Calculated properties

LC-ωPBE-D3(BJ)/SMD//B3LYP-D4 gives the wet-etch step in which aqueous F⁻ with NH₄⁺ cleaves the Si-Si bond of SiHF₂-SiH₃ (cluster model of Si) (1 M pre-complexed etchant, +3 explicit H2O, associative route) (remark: this method missed its lab check) an overall free-energy barrier ΔG‡ (25 °C, largest climb from the reactants or any earlier minimum, even an off-pathway one) of 88.0 kJ mol⁻¹ and a log10(k_Eyring/s⁻¹) per bond at 25 °C with 1 mol/L pre-associated etchant of -2.6. optB86b-vdW on r2SCAN geometries predicts that substitutional Ta on the Nb site (Ta_Nb) in NbSi₂ (P6₂22) (remark: not checked against measurements) has a heat of solution of tantalum (references: bulk Ta and bulk Nb) of 0.22 eV. r²SCAN predicts that polar orthorhombic HfO₂ (space group 29) with cation-site La at 6.25% and compensating O vacancies on 1.56% of the O sublattice ((111) epitaxial film, -1% biaxial strain, alloy modeled by one Hf₃₀La₂O₆₃ SQS, polarization reversal of 32 formula units along the lowest path found without constraints) (remark: not checked against measurements) has a transition-state energy for polarization switching, relative to the initial polar state of 42.6 meV per formula unit. r²SCAN predicts that bulk ZnSe (F-43m) in which P substitutes for 6.25% of the Se (N_P = 1.4×10²¹ cm⁻³) (neutral dopants in a periodic supercell, undoped r2SCAN lattice parameters, without SOC) (remark: the same calculation in HSE06 missed its lab check) has a doping-induced increase in optical bandgap of 0.344 eV, an optical (conductivity) effective mass of holes of 0.702 m₀ and an intraband plasma frequency of 1.64 eV. r²SCAN gives an O atom (bonded to 2 In and 1 Ga; 3.85 Å from the defect) at an O vacancy with one H 3.7 Å away (charge -1; as H on metal; the missing O was bonded to 1 In, 1 Ga and 1 Zn; the metals nearest to the vacant site are In at 2.2 Å, In at 2.6 Å, Ga at 3.3 Å, Zn at 3.6 Å and Ga at 3.8 Å) in non-crystalline In–Ga–Zn oxide with [In]:[Ga]:[Zn] = 2:1:1 (remark: such values missed their lab check; a learned potential made the glass; it may ionize in a larger cell; metals trap two of the electrons, and in HSE06 such forms are almost never as stable as charge +1; includes a lasting rearrangement of the glass) a nuclear quadrupole coupling constant C_Q of ¹⁷O of 4.85 MHz and an electric field gradient asymmetry parameter of 0.52. HISS gives an O vacancy near the interface of orthorhombic HfO2(100) on amorphous SiO2 (3.0 Å into the orthorhombic HfO2 from interface 1, at a site bonded to 4 Hf) (remark: one site in one model; a metastable level in HSE06; the same calculation in HSE06 missed its lab check) a (0/-1) charge transition level above the VBM of orthorhombic HfO₂ of 6.24 eV and a (-1/-2) charge transition level above the VBM of orthorhombic HfO₂ of 6.12 eV. transition-state theory on r2SCAN+rVV10 with PBEsol's prefactor predicts that an isolated Mg atom adsorbed at the B-type ledge of Rh(111) (triangular microfacet geometry) (remark: this method missed its lab check on barriers; the slab's magnetism may be an artefact; the prefactor is assumed, and may be tenfold off) has a k_ex,down per path (T = 25 °C) of 11 s⁻¹, a k_ex,down per path (T = 100 °C) of 2200 s⁻¹, a k_ex,down per path (T = 250 °C) of 880000 s⁻¹ and a k_ex,down per path (T = 400 °C) of 2.4e+07 s⁻¹. r2SCAN+rVV10 predicts that a bilayer of ZrSSe (S-Zr-Se from the bottom) on GaSe with its upper layer shifted 7/12 of the cell's long diagonal from AbbA AcB stacking (sites lettered from the bottom, anions in capitals, strained to a common lattice, AbbA BaC is at 1/3) (remark: not checked against measurements) has an energy with respect to the AbbA BaC stacking configuration of -1.74 meV per unit cell, a van der Waals gap (distance between facing atomic planes) of 3.194 Å and an electrostatic potential difference (vacuum above minus vacuum below) of -119.3 mV.